| Compound | Symmetry | Case | Functional | Remark | Result |
|---|---|---|---|---|---|
| Ba2BiTaO6 | R-3 | Li substituting for Ta, 1 in 4 | r²SCAN | - | unit-cell edge length a 6.007 angstrom; lattice parameter c 14.66 angstrom; average nearest-neighbor distance at the 6-coordinate dopant site 2.156 angstrom; per-atom volume change ΔV/V0 -3.207 % |
| HfZr2Pd4As4 | P1 | neutral As vacancy (site 2 of 4), 33-atom cell, from the pure elements | r²SCAN | - | defect formation enthalpy ΔHf 3.26 eV |
| CoPdCuSn | P3m1 | (11-20) surface, 3.9 Å film | HSE | doubtful: it includes the strain energy of another functional's geometry | E_surf 0.25 J m-2 |
| TlInF₃(010) | C2/m, No. 12 | 6.5 Å thick film | HISS | - | calculated bandgap 3.20 eV |
| In₃P₂Sb(110) | Cmc2₁, No. 36 | 12.7 Å thick film | LDA | - | electron affinity 4.35 eV |
| δ-Cr | - | substitutional Pb dopant (14-fold site), 1/32 substitution | GGA-PBEsol | - | density of states N(E) averaged over approximately EF ± 0.4 eV 0.886 states/eV per atom |
| MnRhTe(110) | F-43m, No. 216 | 8.6 Å thick film | r²SCAN | - | magnetic moment 1.35 μ_B/atom |
| Cu₂Te | C2/m, No. 12 | neutral Cu monovacancy (9-fold site), in the tellurium-rich limit, using a cell of 24 atoms | rVV10 | - | defect formation enthalpy ΔHf 0.18 eV |
| LaPd₄Al | Cmmm, No. 65 | Ba dopant on a La site, 1/6 substitution | GGA-PBEsol | - | substitutional energy 1.20 eV |
| Zn₃S₂Te(11-20) | P3m1, No. 156 | 7.9 Å thick film | HSE | - | mean nearest-neighbour (NN) spacing 2.346 angstrom; slab thickness d between the centres of the outermost atoms 7.068 angstrom; separation of the closest pair of atoms 2.269 angstrom |
| In₂Ga₄As₅Sb | Pm, No. 6 | Sn dopant on a Ga site (site 1 of 4), 1/8 substitution | HSE | doubtful: it includes the strain energy of another functional's geometry | substitutional energy 1.21 eV |
| HgZn3Te4 | Pmn21 | Ag substituting for Hg, 1 in 4 | GGA-PBEsol | doubtful | substitutional energy 0.56 eV |